DFT results

crystal	space group	system	method	remark	result	lab value
LaEr$_2$Si$_4$	Immm	-	DFT (r2SCAN)	-	B$_0$ 96 GPa	-
Pd6Se	Pnma	-	r2SCAN, from the optical spectrum	-	ħω_p (Drude) 2.57 eV	-
La$_2$Cu$_4$Zn$_5$	Fmmm	(131) surface plane	DFT (r2SCAN)	-	work function φ 3.48 eV	-
GdZnGa3	Pm-3m	(221) surface	r2SCAN+rVV10	-	surface energy per unit area 1.03 J/m^2	-
ZnIn$_3$AsSe$_4$	P1	-	AMSET without the carriers' screening of phonons (r2SCAN's bands fitted to HSE06's, with spin-orbit coupling)	-	AMSET hole drift mobility at T = 600 K 17 cm² V⁻¹ s⁻¹; p-type PF_max (AMSET, 600 K) 11.5 μW/(cm K²); Seebeck coefficient calculated with AMSET at 600 K and a hole concentration of 10¹⁹ cm⁻³ 404 μV/K; peak p-type ZT at 600 K with an assumed lattice thermal conductivity 0.48; AMSET hole mobility along the second-best axis at 600 K 14 cm² V⁻¹ s⁻¹; intrinsic hole–polar-phonon scattering rate at 600 K 131.2 per ps	-
Sc$_4$GeSe$_3$	I4/mmm	-	DFT (r2SCAN)	-	rigidity modulus 56 GPa; tensile modulus 137 GPa	-
Ga$_4$GeSb$_2$Te	I$\bar{4}$2m	-	hybrid DFT (HSE06)	-	electron complexity factor (HSE06) 1.1; HSE06 electron effective mass along the lightest direction 0.08 m0; HSE06 electron effective mass along the heaviest direction 0.09 m0; min[E$_{CB2}$(k) − E$_{CB1}$(k)] for k near the CBM (HSE06) 0.44 eV; assured electron complexity factor (HSE06) 0.9; assured m*$_{DOS}$,e (HSE06) 0.05 m0	-
freieslebenite AgPbSbS$_3$	-	gap: HSE06, wavelength: 589, thickness: 500	r2SCAN+rVV10 with independent particles and HSE06's gap, where absorption reaches 1 per μm	0.30 eV above the gap	optical absorption edge taken at α = 1 μm⁻¹ 2.10 eV	-
Sr$_3$Ga$_2$O$_6$	I4/mmm	temperature: 300, grain: 20	DFT (r2SCAN)	-	lattice thermal conductivity along [001] at 300 K obtained by solving the BTE with r2SCAN force constants 4.53 W/(m·K)	-
Ca3Al2O6	R-3c	-	hybrid DFT (HSE06)	-	computed minimum direct band gap 5.15 eV; density ρ 2.98 g/cm^3; decomposition energy (negative if stable) 41 meV per atom	Ca3Al2O6 (Pa-3): density 3.04 g/cm³ (293 K)
Ti$_5$NbC$_5$	Cm	-	DFT (r2SCAN)	-	volume per atom 11.3 Å^3/atom	-
Pr$_3$Rh$_7$Pd$_2$	R$\bar{3}$m	(01$\bar{1}$5) surface plane	DFT (r2SCAN)	-	surface energy per unit area 1.77 J/m^2	-
In$_4$Se$_3$ (tetraindium triselenide)	Pnnm	-	HSEsol	-	computed energy band gap 0.64 eV	band gap 0.64 eV (orthorhombic, direct)
FeCo4Ni8	I4/m	-	DFT (r2SCAN)	-	maximum local moment m$_{max}$ 3.12 Bohr magnetons; magnetization 1.35 T; magnitude of the spin polarisation of the Fermi-level density of states 61 %; energetic preference for ferromagnetism over the lowest-lying alternative ordering 76 meV per magnetic atom	-
Y$_5$Ge$_2$O$_{12}$	C2/m	-	r2SCAN, for the best-conducting or the mean polarisation	-	energy ħω_pl of the lowest plasma resonance (highest-conductivity or mean polarisation) 1.08 eV	-
Sc$_6$InS$_3$	P2$_1$/m	-	DFT (r2SCAN)	-	formation enthalpy -1.33 eV per atom	-